Crystal & System & Theory & Remark & Result \\
\hline
glassy InGaZnO₄ & O atom (neighbours Ga at 1.86 Å (which has 4 O), Zn at 1.98 Å (4 O), Zn at 2.24 Å (4 O), In at 2.25 Å (5 O); 2.43 Å from the defect) at an O vacancy (charge +2; the missing O was bonded to 2 In, 1 Ga and 1 Zn; nearest metals Ga at 2.1 Å, In at 2.4 Å, Zn at 2.6 Å, In at 2.8 Å and Zn at 3.2 Å), 1 eV broadening, energies calibrated against the measured ZnO peak & r2SCAN with half a core hole & such values missed their lab check; a learned potential made the glass; includes a lasting rearrangement of the glass & E_onset (O K-edge, σ = 0.25 Mb) 531.88 eV; center of mass of the O K-edge XAS spectrum between 528 and 548 eV 538.54 eV; O K-edge XAS peak position (1st of 3 peaks) 534.9 eV; position of the 2nd of 3 oxygen K-edge absorption peaks 540.8 eV; O K-edge absorption peak energy (3rd of 3 peaks) 544.1 eV \\
amorphous In-Ga-Zn-O (In:Ga:Zn = 1:1:4) & O atom (neighbours Zn at 1.96 Å (which has 4 O), Zn at 1.98 Å (4 O), Zn at 2.02 Å (4 O), Zn at 2.07 Å (5 O)), quenched structure 4, no defects, broadening of 1 eV, energy axis shifted so the ZnO peak matches experiment & r2SCAN with half a core hole & such values missed their lab check; a learned potential made the glass & E_onset (O K-edge, σ = 0.25 Mb) 531.71 eV; center of mass of the O K-edge XAS spectrum between 528 and 548 eV 538.72 eV; O K-edge XAS peak position (1st of 4 peaks) 534.7 eV; position of the 2nd of 4 oxygen K-edge absorption peaks 537.8 eV; O K-edge absorption peak energy (3rd of 4 peaks) 540.7 eV; O K-edge XANES peak energy (peak 4 of 4) 543.8 eV \\
amorphous In-Ga-Zn-O (In:Ga:Zn = 2:1:1) & O atom (neighbours Ga at 1.96 Å (which has 4 O), In at 2.12 Å (5 O), Zn at 2.13 Å (4 O), In at 2.16 Å (5 O)), quenched structure 2, no defects, broadening of 1 eV, energy axis shifted so the ZnO peak matches experiment & LAK with a full core hole on r2SCAN geometries & such values missed their lab check; a learned potential made the glass & E_onset (O K-edge, σ = 0.25 Mb) 532.02 eV; center of mass of the O K-edge XAS spectrum between 528 and 548 eV 538.47 eV; O K-edge XAS peak position (1st of 3 peaks) 534.3 eV; position of the 2nd of 3 oxygen K-edge absorption peaks 536.7 eV; O K-edge absorption peak energy (3rd of 3 peaks) 544.2 eV \\
amorphous In-Ga-Zn-O (In:Ga:Zn = 3:1:1) & mean spectrum of 8 random O atoms, quenched structure 2, no defects, broadening of 1 eV, energy axis shifted so the ZnO peak matches experiment & r2SCAN with half a core hole & such values missed their lab check; a learned potential made the glass & E_onset (O K-edge, σ = 0.25 Mb) 531.40 eV; center of mass of the O K-edge XAS spectrum between 528 and 548 eV 538.50 eV; O K-edge XAS peak position (1st of 2 peaks) 533.5 eV; position of the 2nd of 2 oxygen K-edge absorption peaks 538.7 eV \\
amorphous In-Ga-O with In:Ga = 1:1 & O atom (neighbours Ga at 1.81 Å (which has 4 O), In at 2.12 Å (5 O), In at 2.12 Å (6 O)), lower-energy rearrangement of defect-free quenched sample 2, with a broadening of 1 eV, photon energies calibrated to the peak measured for ZnO & r2SCAN with a full core hole & such values missed their lab check; a learned potential made the glass & E_onset (O K-edge, σ = 0.25 Mb) 531.98 eV; center of mass of the O K-edge XAS spectrum between 528 and 548 eV 538.74 eV; O K-edge XAS peak position (1st of 4 peaks) 533.8 eV; position of the 2nd of 4 oxygen K-edge absorption peaks 537.3 eV; O K-edge absorption peak energy (3rd of 4 peaks) 543.2 eV; O K-edge XANES peak energy (peak 4 of 4) 547.2 eV \\
amorphous In-Ga-Zn-O (In:Ga:Zn = 1:1:2) & O atom (neighbours Zn at 1.95 Å (which has 5 O), Zn at 1.99 Å (4 O), In at 2.10 Å (5 O), Zn at 2.12 Å (4 O)), quenched structure 3, no defects, broadening of 1 eV, energy axis shifted so the ZnO peak matches experiment & r2SCAN with half a core hole & such values missed their lab check; a learned potential made the glass & E_onset (O K-edge, σ = 0.25 Mb) 531.72 eV; center of mass of the O K-edge XAS spectrum between 528 and 548 eV 538.68 eV; O K-edge XAS peak position (1st of 2 peaks) 535.8 eV; position of the 2nd of 2 oxygen K-edge absorption peaks 545.4 eV \\